DFT results

| compound | space group | case | theory | remark | result |
|---|---|---|---|---|---|
| strontium indate | Fd-3m, cubic | - | DFT (LDA) | doubtful: it includes the strain energy of another functional's geometry | formation energy -2.23 eV per atom |
| Au2Cu2Sn3Bi | P3m1 | (11-20) surface, 10.7 Å film | DFT (LDA) | - | work function 4.47 eV |
| ScGaAl | Pnma | - | PET-MAD-S 1.6 (machine-learned potential) | - | shear modulus (Hill average) 53.43 GPa; Young's modulus (Hill average) 131.8 GPa; Poisson's ratio (Hill average) 0.234; longitudinal speed of sound in a polycrystal 5.923 km/s; transverse speed of sound in a polycrystal 3.491 km/s; elastic Debye temperature 440.4 K |
| AsIn4N2P | P3m1, trigonal | neutral N monovacancy (site 2 of 2), 32-atom cell | OFR2 | - | density of states within about 0.4 eV of the Fermi level 0.159 states/eV per atom |
| bridgmanite (MgSiO3) | Pnma | Bi substituting for Mg, 1 in 8 | DFT (LDA) | - | net spin moment of the cell 0.945 μB; largest spin moment on one atom 0.520 μB |
| ordered K0.2Na0.8I | Immm, orthorhombic | Cs substituting for K, 1 in 5 | PET-OMAD-S (machine-learned potential) | - | substitution energy 0.16 eV |
| ordered Cd0.25Zn0.75Te(11-20) slab | R3m, rhombohedral | 6.5 Å film | HISS | - | calculated band gap 2.64 eV |
| CoPdNi2 | P4/mmm | (110) surface, 5.4 Å film | DFT-r2SCAN | - | surface energy 2.12 J/m² |